Task: estimate the r²SCAN result for grain-boundary self-diffusion of Ir along the Σ5 (210)[001] STGB in fcc Ir (remark: this method missed its lab check).
Answer: migration barrier of the Ir vacancy (along [001]) 1.34 eV, migration barrier of the Ir vacancy (along [1-20]) 1.61 eV, migration barrier of the Ir self-interstitial (along [001]) 1.10 eV and migration barrier of the Ir self-interstitial (along [1-20]) 1.54 eV

Task: estimate the RPBE result for Ir self-diffusion along the coincidence interface of Ir(111) with Ta-terminated WC-type TaN(0001) (domain-matched at 16:13 surface unit cells, 13.9° twist, TaN carrying strains of 2.7% and 2.7%) (remark: the same calculation in r2SCAN missed its lab check; an idealized interface).
Answer: migration barrier of the Ir vacancy (along [-101]) 1.73 eV, migration barrier of the Ir vacancy (along [1-21]) 1.73 eV, migration barrier of the Ir self-interstitial (along [-101]) 2.25 eV and migration barrier of the Ir self-interstitial (along [1-21]) 2.25 eV